Computed values

We ran HSE06 on a (100) slab of MgZn2Al2 in No. 139 (7.7-Å-thick slab) (remark: doubtful) and found that its vacuum work function is 4.07 eV.

We ran HSE06 on the (11-20) surface of Ca2Cu2PAs in P-6m2 (6.1 Å film) and found that its E_vac − E_VBM is 4.51 eV.

We ran HSEsol on the point defect S_{Se} (q = 0) in a sheet of Hf3S3Se2Te (36 atoms per supercell) (remark: doubtful) and found that its E_vac − E_CBM is 4.83 eV.

We ran PBEsol on AgCu7 in No. 65 and found that its near-Fermi-level density of states (DOS, window half-width ≈ 0.4 eV) is 0.295 states/eV per atom.

We ran B3PW91 on the point defect V_{Sn} (q = 0) (next to 5 S and 1 Se) in Sn2Pt2S5Se3 in No. 6 (24 atoms per supercell) and found that its calculated energy gap between occupied and unoccupied states is 0.768 eV.

When Ge substituting for Al (6-fold site) in Cu2Al3 in P-3m1 (1 in 18) is calculated with LDA, the near-Fermi-level density of states (DOS, window half-width ≈ 0.4 eV) is 0.285 states/eV per atom.

When RbLiBr2 in No. 129 is calculated with HISS, the effective mass of electrons is 0.38 m₀.

When a (101) slab of Mg4GaSn in No. 123 (7.6-Å-thick slab) is calculated with HISS, the near-Fermi-level density of states (DOS, window half-width ≈ 0.2 eV) is 0.482 states/eV per atom.

When the (101) surface of Ta2NbO6 in P42/mnm (8.6 Å film) is calculated with r2SCAN, the E_vac − E_VBM is 4.95 eV.

We ran HSE12s+SOC on a (100) slab of SrScPd2Al in No. 119 (4.3-Å-thick slab) and found that its near-Fermi-level density of states (DOS, window half-width ≈ 0.2 eV) is 0.763 states/eV per atom.

We ran MS2 on the point defect N_{C} in Mo4InGeC2 in No. 187 (1 of 8 replaced) and found that its near-Fermi-level density of states (DOS, window half-width ≈ 0.4 eV) is 0.593 states/eV per atom.

We ran r2SCAN on MgCdZnHgS4 in No. 82 and found that its atomic volume is 23.2 A^3/atom.

We ran HSE06 on ScAgS2 in No. 156 and found that its calculated band gap is 2.62 eV.

We ran PET-OMat-S (machine-learned potential) on VRu3 in No. 221 (remark: without LO-TO splitting) and found that its highest Γ-point phonon frequency is 177 cm^-1.

When a (110) slab of Ta3Mo in No. 225 (9.2-Å-thick slab) is calculated with EAM (force field), the surface formation energy is 2.09 J/m^2.

When the point defect W_{Zr} (site 1 of 4) in HfZr4MoN6 in No. 156 (1 of 16 replaced) is calculated with PBEsol+DMFT, the largest long-lived d-shell local moment in the paramagnetic state is 0.207 Bohr magnetons and the largest equal-time local magnetic moment of any d shell is 1.736 Bohr magnetons.